formula	space group	case	functional	remark	result
Al₃As₂Sb	Imm2, no. 44	-	GGA-PBE	-	volume 25.6 Å³/atom
NiAs-type SnAu	-	Al_Sn, 25% Al substitution	AM05	-	density of states within about 0.4 eV of the Fermi level 0.319 states/eV per atom
Mg₂GeSiN₄	P2₁, no. 4	V_Mg⁰ (site 1 of 2), 32-atom host supercell	LDA	-	mean outward shift of the defect site's first shell of neighbours 0.173 Å; largest shift of a host atom 0.264 Å
Hf3ZrS8	C2/m	neutral Hf vacancy (site 2 of 2), 24-atom cell, from the pure elements	LDA	doubtful: it includes the strain energy of another functional's geometry	defect formation energy 9.26 eV
(11-20) Al₂GaNi₂ surface	P3m1, no. 156	thickness t = 6.0 Å	GGA-PBEsol	-	calculated band gap 0.00 eV
AlB₃As₄	P-43m, no. 215	-	PET-OMAD-S+D3(BJ) (machine-learned potential)	-	volume 15.5 Å³/atom
ZnBe₃O₄	I-42m, no. 121	V_Zn⁰, biaxial ε∥ = +0.5% on (001), 32 atoms/cell	GGA-PBEsol	-	net spin moment of the cell 1.999 μB; largest spin moment on one atom 0.394 μB
SnSSe	Pm, no. 6	isolated sheet, 1L	LDA	-	calculated smallest direct gap 0.857 eV
Ge₃S₂Se₃Te	-	isolated sheet	GGA-PBE	-	work function 5.47 eV
(010) TiGeSi surface	P2₁/c, no. 14	thickness t = 9.8 Å	GGA-PBEsol	-	surface energy 2.07 J/m2
Al3InP4	P-43m	-	GGA-PBEsol	-	longitudinal speed of sound in a polycrystal 6.672 km/s; transverse speed of sound in a polycrystal 3.674 km/s; elastic Debye temperature 437.9 K
germanium phosphide (GeP)	-	isolated sheet	HSE06	-	electron affinity 3.74 eV